DFT results

We ran r²SCAN on Co3AlO6 (space group R3) and found that its magnetic moment per atom is 0.40 μB/atom.

We ran r2SCAN, for the best-conducting or the mean polarisation on the cesium rubidium oxide Cs14Rb4O7 (space group P-3) (wavelength: 633, thickness: 10) and found that its lowest plasmon energy for the electric field along the most conductive direction or averaged over directions is 1.23 eV and its photon energy for an interband contribution of 1 to the imaginary permittivity (light polarized along the best-conducting direction or polarization-averaged) is 0.50 eV.

We ran r²SCAN on the lithium gallium hydride Li3GaH (space group Pm-3m) and found that its atomic volume is 12.6 Å³/atom.

When BaGe2Te5 (space group I-42d) (temperature: 300) is calculated with r2SCAN+rVV10, the c-axis phonon thermal conductivity κ_ph at T = 300 K (Boltzmann transport equation, r²SCAN meta-GGA) is 0.18 W/m·K.

We ran r²SCAN on the silver copper scandium selenide AgCu2Sc3Se6 (space group C2/m) and found that its mean free path above which phonons carry half of the heat at 300 K (Boltzmann transport, r²SCAN) is 2.8 nm and its relative weight of four-phonon processes in the scattering of heat-conducting phonons at 300 K (r2SCAN Boltzmann transport) is 24.0 %.

We ran r²SCAN on K2AgGaAs2 (space group Ibam) and found that its optical dielectric constant calculated with r2SCAN is 8.64.

We ran r²SCAN on the calcium lanthanum indium oxide Ca3LaInO4 (space group I4mm) and found that its bulk elastic modulus is 96 GPa.

We ran r²SCAN on cobalt monoboride (CoB) (space group Pnma) and found that its formation energy per atom is -0.29 eV/atom.

When Tl2SeS (space group Fmmm) is calculated with r2SCAN+rVV10, the atomic volume is 27.1 Å³/atom.

When Sr6Nb7O21 (space group R-3) is calculated with r2SCAN+rVV10, the atomic volume is 13.2 Å³/atom.

We ran r²SCAN on the yttrium tantalum oxide YTa3O6 (space group P-62m) and found that its crystal density is 9.51 g cm⁻³, its energy relative to the most stable decomposition products is 47 meV/atom and its cohesive energy is 7.47 eV/atom.

When Zn2GaAl3 (space group P-3m1) is calculated with optB86b-vdW, the magnetic moment per atom is 0.00 μB/atom.